compound, symmetry, theory, remark, formation energy from the elements [eV atom⁻¹]
Mg₃SeTe₂, P-3m1, MACE-MPA-0 (machine-learned potential), -, -0.94
VTiC, R3m, DFT-PBE, -, -0.56
ordered GaP₀.₂₅As₀.₅Sb₀.₂₅, Pm, DFT-PBE, -, -0.28
LiZr, P4/nmm, rev-vdW-DF2, doubtful: it includes the strain energy of another functional's geometry, 0.10
CdCo2O3, C2/m, DFT-PBE, -, -0.67
PtAgRhAl, Pmmm, PET-OMat-S (machine-learned potential), -, -0.40
ZrSiC₂, P6₃mc, DFT-PBE, doubtful: it includes the strain energy of another functional's geometry, -0.03
Ag4CuNiSn2, Pm, PET-OMat-S (machine-learned potential), -, 0.04
ordered In₀.₅Ga₀.₂₅Al₀.₂₅Sb, R3m, DFT-PBE, -, -0.12
In₇P₄As₃, R3m, DFT-PBE, -, -0.23
BiSb, Fm-3m, MACE-MPA-0 (machine-learned potential), -, 0.02
WNbSi4, I41/amd, DFT-PBE, doubtful: it includes the strain energy of another functional's geometry, -0.41